We ran DD-RSH-CAM on substitutional Zr in diamond-cubic germanium and found that its distance from the Zr atom to its nearest neighbour, Ge (charge 0) is 2.56 Å, its displacement of the Zr atom from the lattice site (charge 0) is 1.15 Å, its distance from the Zr atom to its nearest neighbour, Ge (charge -1) is 2.65 Å and its displacement of the Zr atom from the lattice site (charge -1) is 2.25 Å.